Within HSE06 with spin–orbit coupling, electrons in Ag6Mo2O7ClF3 (P3m1) is found to have a highest power factor over relaxation time (300 K) of 4.0 ×10¹⁰ W/(m K² s), a highest power factor over relaxation time (600 K) of 8.8 ×10¹⁰ W/(m K² s) and a highest power factor over relaxation time (900 K) of 12 ×10¹⁰ W/(m K² s).